- intermetallic HfTi<sub>2</sub>Ga (Cmcm, no. 63): DFT-r2SCAN hafnium 5d density of states at the Fermi energy per eV per hafnium atom 1.15, titanium 3d density of states at the Fermi energy per eV per titanium atom 0.96, gallium 4s density of states at the Fermi energy per eV per gallium atom 0.011, gallium 4p density of states at the Fermi energy per eV per gallium atom 0.29
- CaZr2Zn9 (R-3m): DFT-r2SCAN calcium 3d density of states at the Fermi energy per eV per calcium atom 0.58, zirconium 4d density of states at the Fermi energy per eV per zirconium atom 1.24, zinc 3d density of states at the Fermi energy per eV per zinc atom 0.011
- BaZn13 (Fm-3c): DFT-r2SCAN barium 5d density of states at the Fermi energy per eV per barium atom 0.50, zinc 3d density of states at the Fermi energy per eV per zinc atom 0.005
- intermetallic NbMo<sub>6</sub>Cr (Amm2, no. 38): DFT-r2SCAN niobium 4d density of states at the Fermi energy per eV per niobium atom 0.30, molybdenum 4d density of states at the Fermi energy per eV per molybdenum atom 0.35, chromium 3d density of states at the Fermi energy per eV per chromium atom 0.53
- calcium rhodium phosphide Ca<sub>5</sub>Rh<sub>19</sub>P<sub>12</sub> (P-62m, no. 189): DFT-r2SCAN calcium 3d density of states at the Fermi energy per eV per calcium atom 0.30, rhodium 4d density of states at the Fermi energy per eV per rhodium atom 0.77, phosphorus 3p density of states at the Fermi energy per eV per phosphorus atom 0.31
- intermetallic MgZrIn (Amm2, no. 38): DFT-r2SCAN zirconium 4d density of states at the Fermi energy per eV per zirconium atom 0.78, indium 5s density of states at the Fermi energy per eV per indium atom 0.013, indium 5p density of states at the Fermi energy per eV per indium atom 0.22
- intermetallic La<sub>2</sub>Zn<sub>3</sub>In<sub>2</sub> (C2/m, no. 12): DFT-r2SCAN lanthanum 5d density of states at the Fermi energy per eV per lanthanum atom 0.88, lanthanum 4f density of states at the Fermi energy per eV per lanthanum atom 0.090, zinc 3d density of states at the Fermi energy per eV per zinc atom 0.010, indium 5s density of states at the Fermi energy per eV per indium atom 0.020, indium 5p density of states at the Fermi energy per eV per indium atom 0.42
- titanium vanadium carbide Ti<sub>5</sub>VC<sub>3</sub> (C2/m, no. 12): DFT-r2SCAN titanium 3d density of states at the Fermi energy per eV per titanium atom 0.77, vanadium 3d density of states at the Fermi energy per eV per vanadium atom 0.89, carbon 2p density of states at the Fermi energy per eV per carbon atom 0.051
- dizirconium carbide (P-3m1, no. 164): DFT-r2SCAN zirconium 4d density of states at the Fermi energy per eV per zirconium atom 0.63, carbon 2p density of states at the Fermi energy per eV per carbon atom 0.079
- intermetallic Ir<sub>2</sub>In<sub>2</sub>Ga (Immm, no. 71): DFT-r2SCAN iridium 5d density of states at the Fermi energy per eV per iridium atom 0.44, indium 5s density of states at the Fermi energy per eV per indium atom 0.045, indium 5p density of states at the Fermi energy per eV per indium atom 0.23, gallium 4s density of states at the Fermi energy per eV per gallium atom 0.047, gallium 4p density of states at the Fermi energy per eV per gallium atom 0.14
- intermetallic La<sub>3</sub>YIn<sub>12</sub> (P4/mmm, no. 123): DFT-r2SCAN lanthanum 5d density of states at the Fermi energy per eV per lanthanum atom 0.63, lanthanum 4f density of states at the Fermi energy per eV per lanthanum atom 0.15, yttrium 4d density of states at the Fermi energy per eV per yttrium atom 0.70, indium 5s density of states at the Fermi energy per eV per indium atom 0.11, indium 5p density of states at the Fermi energy per eV per indium atom 0.33
- hafnium copper silicide Hf<sub>3</sub>Cu<sub>4</sub>Si<sub>2</sub> (P-62m, no. 189): DFT-r2SCAN hafnium 5d density of states at the Fermi energy per eV per hafnium atom 0.62, copper 3d density of states at the Fermi energy per eV per copper atom 0.11, silicon 3p density of states at the Fermi energy per eV per silicon atom 0.11
- intermetallic MgCu<sub>2</sub>Ga<sub>3</sub> (Immm, no. 71): DFT-r2SCAN copper 3d density of states at the Fermi energy per eV per copper atom 0.081, gallium 4s density of states at the Fermi energy per eV per gallium atom 0.070, gallium 4p density of states at the Fermi energy per eV per gallium atom 0.33
- intermetallic La<sub>2</sub>ScRh<sub>4</sub>Ga<sub>3</sub> (P-4m2, no. 115): DFT-r2SCAN lanthanum 5d density of states at the Fermi energy per eV per lanthanum atom 0.77, lanthanum 4f density of states at the Fermi energy per eV per lanthanum atom 0.080, scandium 3d density of states at the Fermi energy per eV per scandium atom 0.85, rhodium 4d density of states at the Fermi energy per eV per rhodium atom 0.36, gallium 4s density of states at the Fermi energy per eV per gallium atom 0.056, gallium 4p density of states at the Fermi energy per eV per gallium atom 0.47
- LaTiTeO<sub>6</sub> (P312, no. 149): DFT-r2SCAN lanthanum 5d density of states at the Fermi energy per eV per lanthanum atom 0.070, lanthanum 4f density of states at the Fermi energy per eV per lanthanum atom 0.021, titanium 3d density of states at the Fermi energy per eV per titanium atom 0.45, tellurium 5s density of states at the Fermi energy per eV per tellurium atom 0.38, tellurium 5p density of states at the Fermi energy per eV per tellurium atom 0.004, oxygen 2p density of states at the Fermi energy per eV per oxygen atom 0.099
- intermetallic YFe<sub>2</sub> (I4<sub>1</sub>/amd, no. 141): DFT-r2SCAN yttrium 4d density of states at the Fermi energy per eV per yttrium atom 0.51, iron 3d density of states at the Fermi energy per eV per iron atom 0.62
- intermetallic Ca<sub>3</sub>MgPt<sub>3</sub> (Cmcm, no. 63): DFT-r2SCAN calcium 3d density of states at the Fermi energy per eV per calcium atom 0.26, platinum 5d density of states at the Fermi energy per eV per platinum atom 0.16
- BiFe<sub>6</sub>O<sub>2</sub>(PO<sub>4</sub>)<sub>6</sub> (Pm, no. 6): r2SCAN+U bismuth 6s density of states at the Fermi energy per eV per bismuth atom 0.005, bismuth 6p density of states at the Fermi energy per eV per bismuth atom 0.010, iron 3d density of states at the Fermi energy per eV per iron atom 0.13, phosphorus 3p density of states at the Fermi energy per eV per phosphorus atom 0.004, oxygen 2p density of states at the Fermi energy per eV per oxygen atom 0.21
- intermetallic Sr<sub>2</sub>MgAg<sub>2</sub> (P4/mbm, no. 127): DFT-r2SCAN strontium 4d density of states at the Fermi energy per eV per strontium atom 0.80, silver 4d density of states at the Fermi energy per eV per silver atom 0.029
- calcium nickel rhodium antimonide Ca<sub>2</sub>Ni<sub>4</sub>RhSb<sub>3</sub> (P-4m2, no. 115): DFT-r2SCAN calcium 3d density of states at the Fermi energy per eV per calcium atom 0.30, nickel 3d density of states at the Fermi energy per eV per nickel atom 0.94, rhodium 4d density of states at the Fermi energy per eV per rhodium atom 1.55, antimony 5s density of states at the Fermi energy per eV per antimony atom 0.041, antimony 5p density of states at the Fermi energy per eV per antimony atom 0.45
- intermetallic Sr<sub>4</sub>NiAu (C2/c, no. 15): DFT-r2SCAN strontium 4d density of states at the Fermi energy per eV per strontium atom 0.55, nickel 3d density of states at the Fermi energy per eV per nickel atom 0.29, gold 5d density of states at the Fermi energy per eV per gold atom 0.030
- lutetium ruthenium germanide LuRuGe (Pnma, no. 62): DFT-r2SCAN lutetium 5d density of states at the Fermi energy per eV per lutetium atom 0.71, lutetium 4f density of states at the Fermi energy per eV per lutetium atom 0.006, ruthenium 4d density of states at the Fermi energy per eV per ruthenium atom 0.96, germanium 4s density of states at the Fermi energy per eV per germanium atom 0.027, germanium 4p density of states at the Fermi energy per eV per germanium atom 0.48
- Li3Mn3VS8 (R-3m): DFT-r2SCAN manganese 3d density of states at the Fermi energy per eV per manganese atom 0.34, vanadium 3d density of states at the Fermi energy per eV per vanadium atom 2.77, sulfur 3p density of states at the Fermi energy per eV per sulfur atom 0.32
- intermetallic SrMgPt (P4/nmm, no. 129): DFT-r2SCAN strontium 4d density of states at the Fermi energy per eV per strontium atom 0.29, platinum 5d density of states at the Fermi energy per eV per platinum atom 0.10
- intermetallic Rh<sub>2</sub>Cu (P-3m1, no. 164): DFT-r2SCAN rhodium 4d density of states at the Fermi energy per eV per rhodium atom 1.26, copper 3d density of states at the Fermi energy per eV per copper atom 0.27
- intermetallic Mg<sub>2</sub>AgGa<sub>2</sub>Al<sub>2</sub> (C2/m, no. 12): DFT-r2SCAN silver 4d density of states at the Fermi energy per eV per silver atom 0.038, gallium 4s density of states at the Fermi energy per eV per gallium atom 0.074, gallium 4p density of states at the Fermi energy per eV per gallium atom 0.32, aluminum 3p density of states at the Fermi energy per eV per aluminum atom 0.29
- rubidium nickel plutonium sulfide Rb<sub>2</sub>Ni<sub>2</sub>PuS<sub>4</sub> (C2/m, no. 12): DFT-r2SCAN nickel 3d density of states at the Fermi energy per eV per nickel atom 0.59, plutonium 6d density of states at the Fermi energy per eV per plutonium atom 0.11, plutonium 5f density of states at the Fermi energy per eV per plutonium atom 1.78, sulfur 3p density of states at the Fermi energy per eV per sulfur atom 0.077
- calcium rhodium palladium antimonide Ca<sub>2</sub>Rh<sub>4</sub>PdSb<sub>3</sub> (P-4m2, no. 115): DFT-r2SCAN calcium 3d density of states at the Fermi energy per eV per calcium atom 0.33, rhodium 4d density of states at the Fermi energy per eV per rhodium atom 0.77, palladium 4d density of states at the Fermi energy per eV per palladium atom 0.82, antimony 5s density of states at the Fermi energy per eV per antimony atom 0.046, antimony 5p density of states at the Fermi energy per eV per antimony atom 0.48
- VFeIr2 (P4/mmm): DFT-r2SCAN vanadium 3d density of states at the Fermi energy per eV per vanadium atom 0.77, iron 3d density of states at the Fermi energy per eV per iron atom 0.85, iridium 5d density of states at the Fermi energy per eV per iridium atom 0.90
- intermetallic Sc<sub>3</sub>Ag<sub>2</sub>Zn<sub>7</sub> (R-3m, no. 166): DFT-r2SCAN scandium 3d density of states at the Fermi energy per eV per scandium atom 1.52, silver 4d density of states at the Fermi energy per eV per silver atom 0.048, zinc 3d density of states at the Fermi energy per eV per zinc atom 0.013
- La3IrZn3 (C2/m): DFT-r2SCAN lanthanum 5d density of states at the Fermi energy per eV per lanthanum atom 1.17, lanthanum 4f density of states at the Fermi energy per eV per lanthanum atom 0.12, iridium 5d density of states at the Fermi energy per eV per iridium atom 0.25, zinc 3d density of states at the Fermi energy per eV per zinc atom 0.012
- HfZrTiNi<sub>3</sub>PdAs<sub>4</sub> (Pm, no. 6): DFT-r2SCAN hafnium 5d density of states at the Fermi energy per eV per hafnium atom 0.21, zirconium 4d density of states at the Fermi energy per eV per zirconium atom 0.28, titanium 3d density of states at the Fermi energy per eV per titanium atom 0.52, nickel 3d density of states at the Fermi energy per eV per nickel atom 0.19, palladium 4d density of states at the Fermi energy per eV per palladium atom 0.079, arsenic 4s density of states at the Fermi energy per eV per arsenic atom 0.006